YCu6O8Cl (Fm-3m) / hybrid DFT (HSE06) / calculated bandgap Eg for a single spin orientation: 2.46 eV